At the r2SCAN meta-GGA level, interstitial H in amorphous In-Ga-Zn oxide (In:Ga:Zn = 2:1:3) (remark: a learned potential made the glass; not checked against measurements; the RPA puts such levels lower in energy) shows a standard deviation over sites of the transition level (+1/-1, counting only the hydride at -1) of 0.17 eV.

According to ωB97M-V/SMD//B3LYP-D4, the third transition state in the aqueous cleavage of the Ga-O bond of Ga(OH)2(H2O)-OZn(OH)(H2O)2 (a cluster model of an oxide of In, Ga, Zn or Sn, such as IGZO or ITO) by oxalic acid (3 further explicit waters, etchant at 1 mol/L, a path on which the metal first binds the new group; at this point: H transfer) has a Ga-O Wiberg bond order (bond to the leaving group) of 0.34, an intrinsic atomic orbital charge on the central Ga of 1.34 e and an intrinsic atomic orbital charge on the leaving O of -0.79 e.

According to ωB97X-D3(BJ), gaseous SiFCl2(CH2CH2CH3) has a dipole moment of 2.38 D.

At the scalar-relativistic r2SCAN level, an isolated pair of neutral P and In atoms (lowest electronic state found) shows an energy of the next electron configuration found above the lowest (2 Å apart) of 0.22 eV and an energy of the next electron configuration found above the lowest (2.2 Å apart) of 0.60 eV.

At the PBE0-D3(BJ) level, the gas-phase reaction BiH2(OMe) → BiH2 + OMe shows a Bi-O distance to the leaving ligand in the reactant of 2.064 Å, a total Wiberg-Mayer bond order to the leaving ligand of 0.76, a relaxed force constant of the bond that breaks of 270 N/m, a Bader charge on the leaving ligand in the reactant of -0.59 e and an electronic dissociation energy to unrelaxed fragments of 245 kJ/mol.

At the optB88-vdW//r2SCAN+rVV10 level, the reaction EtSH → SEt* + H* (by S-H scission, opening one of the surface's Si-O bonds; EtSH = ethanethiol) on methyl-functionalized amorphous SiO2 (model of SiOCH) with 2.8 Si-CH3/nm² and 1.4 OH/nm² (1.45 nm² cell) (remark: not checked against measurements; one patch of a glass that a learned potential made; the slab may have a lower form) shows a reaction energy (from the separated reactants to the adsorbed products) of -0.33 eV.

According to ωB97M-V/C-PCM//B3LYP-D4, the reaction of H3O⁺(aq) with the SiBN model cluster Si(NH2)3-NHBH2 that hydrolyzes the Si–N bond (3 further explicit waters, etchant at 1 mol/L, associative path) (remark: this method missed its lab check) has a Gibbs energy of the reactant complex relative to the separated reactants (25 °C) of -22.6 kJ/mol, a Gibbs energy of the first transition state relative to the separated reactants (Si-O forms, 25 °C) of -1.6 kJ/mol, a Gibbs energy of the first intermediate relative to the separated reactants (adduct, 25 °C) of -28.4 kJ/mol, a Gibbs energy of the second transition state relative to the separated reactants (3 H transfers, 25 °C) of -0.1 kJ/mol, a Gibbs energy of the second intermediate relative to the separated reactants (adduct, 25 °C) of -81.5 kJ/mol and a Gibbs energy of the third transition state relative to the separated reactants (Si-O forms and 2 H transfers, 25 °C) of -16.7 kJ/mol.

According to r2SCAN + T-matrix and Boltzmann transport, the Na interstitial (Na_i) in α-germanium (charge +1, no free-carrier scattering) (remark: this method missed its lab check on dopants that give free carriers) has a lattice thermal conductivity at 300 K (1e17 defects/cm³) of 60.4 W/(m K), a lattice thermal conductivity at 300 K (1e18 defects/cm³) of 60.1 W/(m K), a lattice thermal conductivity at 300 K (1e19 defects/cm³) of 58.1 W/(m K), a lattice thermal conductivity at 300 K (1e20 defects/cm³) of 47.0 W/(m K) and a lattice thermal conductivity at 300 K (1e21 defects/cm³) of 28.0 W/(m K).

According to HSE06 hybrid DFT, orthorhombic diniobium carbide (space group Pnma) (r2SCAN structure, axes b < c < a) has a product ρλ of resistivity and mean free path (constant mean free path, along a) of 44.2 ×10⁻¹⁶ Ω m², a product ρλ of resistivity and mean free path (constant mean free path, along b) of 45.0 ×10⁻¹⁶ Ω m², a product ρλ of resistivity and mean free path (constant mean free path, along c) of 31.4 ×10⁻¹⁶ Ω m² and a product ρλ of resistivity and mean free path (constant mean free path, from the conductivity's mean over directions) of 39.1 ×10⁻¹⁶ Ω m².

According to rev-vdW-DF2, the (001) facet of tetragonal molybdenum disilicide (space group I4/mmm) (outer planes as cut: Mo/Si/Si/Mo at depths of 0.0/1.3/2.6/3.9 Å, axes: 3.2 × 3.2 × 7.9 Å) (remark: not checked against measurements) has a surface energy (at mid-range chemical potentials) of 4.3 J/m2, a surface energy (Si-poor limit) of 3.9 J/m2 and a surface energy (Si-rich limit) of 4.7 J/m2.

According to HSE06+D3(BJ)//r2SCAN+rVV10, a single Mo adatom on clean InP(110) (remark: the same calculation in r2SCAN+rVV10 missed its lab check on metal adatoms; the adatom is metastable, as it's lower once it enters or rearranges the surface; it lies within the top layers, so is no ordinary adatom; D3's coefficients switch near this geometry; functionals disagree on its spin) has an adsorption energy from the free atom (negative if bound) of -2.833 eV.

According to r2SCAN meta-GGA, an isolated [001] wire in vacuum, 0.48 nm in diameter, of tetragonal copper dialuminide (space group I4/mcm) (6 atoms per repeat, as Al4Cu2) (remark: this method missed its lab check on elements' work functions; counted from a Fermi level inside its gap) has a work function of 4.19 eV.